First-principles data

When an O atom (bonded to 1 Ga and 2 Zn; 3.41 Å from the defect) at an O vacancy (charge 0; the missing O was bonded to 3 Ga; nearest metals Ga at 1.2 Å, Ga at 1.7 Å, Ga at 3.0 Å, Zn at 3.1 Å and Ga at 3.5 Å) in a-InGaZnO (In:Ga:Zn = 1:4:1) is calculated with r²SCAN (remark: such values missed their lab check; a learned potential made the glass), the ¹⁷O C_Q is -3.31 MHz and the η_Q is 0.85.
When an O atom (bonded to 2 In and 2 Zn; 3.13 Å from the defect) at interstitial H (charge +1; as a hydroxyl; nearest metals In at 2.5 Å, In at 2.6 Å, Ga at 2.6 Å, Zn at 2.7 Å and In at 2.7 Å) in a-InGaZnO (In:Ga:Zn = 2:1:3) is calculated with HSE06 on r2SCAN geometries (remark: such values missed their lab check; a learned potential made the glass), the ¹⁷O C_Q is 3.27 MHz.
We ran HSE06 on r2SCAN geometries on an O atom (bonded to 2 Ga and 1 Zn; 3.12 Å from the defect) at interstitial H (charge +1; as a hydroxyl; nearest metals Ga at 2.5 Å, Zn at 2.6 Å, Ga at 3.2 Å, Zn at 3.3 Å and Ga at 3.3 Å) in amorphous Ga-Zn oxide (Ga:Zn = 2:1) (remark: such values missed their lab check; a learned potential made the glass; includes a lasting rearrangement of the glass) and found that its ¹⁷O C_Q is 5.89 MHz.
When an O atom (bonded to 4 Zn; 3.65 Å from the defect) at an O vacancy (charge +2; the missing O was bonded to 4 Zn; nearest metals Zn at 1.9 Å, Zn at 2.1 Å, Zn at 2.4 Å, Zn at 3.0 Å and Zn at 3.3 Å) in amorphous Ga-Zn-O with Ga:Zn = 1:2 is calculated with LAK on r2SCAN geometries (remark: such values missed their lab check; a learned potential made the glass), the ¹⁷O C_Q is 1.80 MHz.
We ran LAK on r2SCAN geometries on an O atom (bonded to 1 In and 3 Zn at 1.96 to 2.11 Å) in a-InGaZnO (In:Ga:Zn = 5:1:3) (quenched, defect-free, sample ID 6) (remark: such values missed their lab check; a learned potential made the glass) and found that its ¹⁷O C_Q is 2.35 MHz.
We ran r²SCAN on an O atom (bonded to 2 In and 2 Zn; 3.07 Å from the defect) at an O vacancy with one H 3.5 Å away (charge -1; as H on metal; the missing O was bonded to 1 In, 1 Ga and 1 Zn; the metals nearest to the vacant site are Zn at 1.7 Å, In at 1.9 Å, In at 2.4 Å, Zn at 3.3 Å and In at 3.4 Å) in a-InGaZnO (In:Ga:Zn = 2:1:2) (remark: such values missed their lab check; a learned potential made the glass; it may ionize in a larger cell; metals trap two of the electrons, and in HSE06 such forms are almost never as stable as charge +1) and found that its ¹⁷O C_Q is -1.83 MHz and its η_Q is 0.31.
We ran r²SCAN on an O atom (bonded to 3 Ga; 3.97 Å from the defect) at interstitial H (charge +1; as a hydroxyl; nearest metals Ga at 2.4 Å, Ga at 2.5 Å, Ga at 2.7 Å, Ga at 3.1 Å and Ga at 3.4 Å) in amorphous Ga-Zn-O with Ga:Zn = 5:1 (remark: such values missed their lab check; a learned potential made the glass; includes a lasting rearrangement of the glass) and found that its ¹⁷O C_Q is 4.62 MHz and its η_Q is 0.40.
When an O atom (bonded to 1 In, 1 Ga and 2 Zn; 2.93 Å from the defect) at an O vacancy (charge +2; the missing O was bonded to 1 In, 1 Ga and 2 Zn; nearest metals Zn at 2.6 Å, In at 2.6 Å, Ga at 2.7 Å, Zn at 2.8 Å and Ga at 3.2 Å) in a-InGaZnO (In:Ga:Zn = 1:1:4) is calculated with HSE06 on r2SCAN geometries (remark: such values missed their lab check; a learned potential made the glass; the sign means little, as η is near 1), the ¹⁷O C_Q is 4.23 MHz.
When an O atom (bonded to 3 In and 1 Zn; 3.00 Å from the defect) at interstitial H (charge +1; as a hydroxyl; nearest metals In at 2.5 Å, Ga at 2.5 Å, In at 2.6 Å, In at 2.7 Å and Zn at 2.8 Å) in a-InGaZnO (In:Ga:Zn = 3:1:2) is calculated with LAK on r2SCAN geometries (remark: such values missed their lab check; a learned potential made the glass), the ¹⁷O C_Q is -2.35 MHz.
We ran HSE06 on r2SCAN geometries on an O atom (bonded to 2 Ga; 3.88 Å from the defect) at interstitial H (charge -1; as H on metal; nearest metals Ga at 1.5 Å, Ga at 2.6 Å, Ga at 3.4 Å, Ga at 3.4 Å and Ga at 3.5 Å) in amorphous Ga2O3 (remark: such values missed their lab check; a learned potential made the glass; usually not the lowest form at this charge) and found that its ¹⁷O C_Q is -6.81 MHz.
We ran HSE06 on r2SCAN geometries on an O atom (neighbours Ga at 1.79 Å (which has 4 O), Ga at 1.92 Å (4 O), In at 2.10 Å (6 O); 3.71 Å from the defect) at an O vacancy holding one H (charge -1; as H on metal; the missing O was bonded to 1 In and 2 Ga; nearest metals Ga at 1.9 Å, Ga at 1.9 Å, Zn at 3.0 Å, Ga at 3.1 Å and Ga at 3.2 Å) in amorphous In-Ga-Zn oxide (In:Ga:Zn = 1:2:1) (remark: such values missed their lab check; a learned potential made the glass; it may ionize in a larger cell; metals trap two of the electrons, and in HSE06 such forms are almost never as stable as charge +1; includes a lasting rearrangement of the glass) and found that its ¹⁷O C_Q is 4.37 MHz and its η_Q is 0.52.
When an O atom (bonded to 1 In, 1 Ga and 1 Zn at 1.84 to 2.03 Å) in amorphous In-Ga-Zn oxide (In:Ga:Zn = 4:1:1) (defect-free, quenched sample 6) is calculated with r2SCAN with semicore states (remark: such values missed their lab check; a learned potential made the glass), the ¹⁷O C_Q is 4.25 MHz.